Computed values

When Ga2AlN2P [P3m1] (-1% isotropic strain within the (11-20) plane) is calculated with PBEsol (remark: doubtful), the electron-phonon coupling strength λ is 0.238 and the electron mean free path at 300 K is 16.33 nm.

We ran PBEsol on Sc2TiSe4 [Cmmm] and found that its calculated band-gap energy is 0.00 eV.

We ran PBEsol on SrNiZn2 [R3m] and found that its single-crystal elastic constant C13 is 20.33 GPa, its single-crystal elastic constant C33 is 84.33 GPa, its single-crystal elastic constant C44 is 12.06 GPa, its Hill-averaged Poisson ratio is 0.315, its polycrystalline P-wave velocity is 3.995 km/s and its shear sound speed (polycrystalline) is 2.075 km/s.

We ran PBEsol on CGe13 [I-4m2] (remark: without LO-TO splitting) and found that its ω_max(Γ) is 444 cm⁻¹.

When Sr2CrNbO6 [C2/m] is calculated with r²SCAN (remark: not the ground state), the softest optical mode frequency at q = 0 (negative if unstable) is 31.25 cm⁻¹.

When BiSb3Ge2O10 [P1] is calculated with PBEsol, the shear sound speed (polycrystalline) is 2.277 km/s and the Debye temperature from elastic constants is 310.2 K.

When β-Co2As2O7 [C2/m] (at 15 GPa) is calculated with HSE06 (remark: doubtful: the cells may be in different spin or electronic states, so their differences needn't come from the stated change), the calculated band-gap energy is 3.66 eV.

When Ni3SnN [Pm-3m] (-3% isotropic strain within the (111) plane) is calculated with r²SCAN, the softest optical mode frequency at q = 0 (negative if unstable) is -78.57 cm⁻¹.